CGe3Si (space group Imm2) by DFT-r2SCAN -> volume per atom 18 Å³ per atom
CsRb2Bi (space group Fm-3m) by PET-OMat-S (machine-learned potential) -> volume per atom 49 Å³ per atom
strontium bismuth oxide SrBi2O4 (space group C2/m) by r2SCAN+D3(BJ) -> volume per atom 18 Å³ per atom
molybdenum manganese silicide MoMn2Si (space group Fm-3m) by DFT-PBEsol -> volume per atom 12 Å³ per atom
AlB5N6 (space group P3m1) by TPSS -> volume per atom 7 Å³ per atom
SrZnInGa2 intermetallic (space group Imm2) by HISS -> volume per atom 22 Å³ per atom
LiVTe2 (space group P63/mmc), +2% biaxial strain in the (0001) plane by BEEF-vdW -> volume per atom 22 Å³ per atom
ordered Hf0.5Ti0.5SeTe (space group P3m1) by rVV10 -> volume per atom 27 Å³ per atom
lithium magnesium gallium sulfide LiMg2GaS4 (space group I-42m) by SevenNet-0 (machine-learned potential) -> volume per atom 22 Å³ per atom
CsCa4P2As (space group P4/mmm) by DFT-PBEsol -> volume per atom 34 Å³ per atom
Pb3Ge2Sn (space group Imm2) by DFT-PBEsol -> volume per atom 34 Å³ per atom
GaPSiSe (space group P3m1) by r2SCAN+D3(BJ) -> volume per atom 22 Å³ per atom
ruthenium telluride RuTe5 (space group Cmmm), at 1.5 GPa by r2SCAN+rVV10 -> volume per atom 27 Å³ per atom
strontium gold silicide SrAuSi (space group P-6m2) by PET-OMat-S (machine-learned potential) -> volume per atom 25 Å³ per atom
ordered BaSr3.5Ca0.5Mg (space group I4mm) by DFT-r2SCAN -> volume per atom 51 Å³ per atom
Ba2IrZnO6 (space group Fm-3m) by DFT-r2SCAN (remark: not the ground state) -> volume per atom 13 Å³ per atom
Ta2Pb (space group I4/mmm) by HSEsol -> volume per atom 19 Å³ per atom
tantalum titanium carbide TaTiC2 (space group Pmmn) by SG4 -> volume per atom 10 Å³ per atom
titanium gallium nitride Ti2GaN (space group R-3m), at 20 GPa by rev-vdW-DF2 -> volume per atom 12 Å³ per atom
Zr2Pd2LiAg (space group Amm2) by MACE-MPA-0 (machine-learned potential) -> volume per atom 18 Å³ per atom
Ga4AlN2As3 (space group R3m), -0.5% biaxial strain in the (0001) plane by DFT (LDA) -> volume per atom 17 Å³ per atom
calcium manganese chromium selenide CaMnCr4Se8 (space group F-43m), -0.5% uniaxial strain along [111] by DFT-r2SCAN -> volume per atom 23 Å³ per atom
hafnium zirconium carbide HfZr2C2 (space group C2/m) by DFT-PBEsol (remark: doubtful: it relaxed to a cell whose proportions differ from the given one's by over 8%) -> volume per atom 15 Å³ per atom
HfCoZn intermetallic (space group Cmcm) by r2SCAN+SOC -> volume per atom 15 Å³ per atom
Sn2Ge5Si (space group P3m1) by DFT-PBEsol -> volume per atom 25 Å³ per atom
HfTi2SiO8 (space group Cmm2), at 1.5 GPa by DFT-r2SCAN -> volume per atom 10 Å³ per atom
lead bismuth oxyiodide (space group I4mm) by MACE-MPA-0 (machine-learned potential) -> volume per atom 24 Å³ per atom
nickel tin antimonide NiSnSb (space group F-43m) by SCAN -> volume per atom 21 Å³ per atom
ordered Cd0.6Mg0.4Se0.2Te0.8 (space group I-4m2), at 4 GPa by DFT-r2SCAN -> volume per atom 30 Å³ per atom
Mn2Co intermetallic (space group P-3m1) by DFT-r2SCAN (remark: doubtful) -> volume per atom 13 Å³ per atom
palladium nickel oxide PdNiO2 (space group R-3m) by WC -> volume per atom 10 Å³ per atom
ordered MgS0.8Te0.2 (space group R3m) by PBEsol+D3(BJ) -> volume per atom 24 Å³ per atom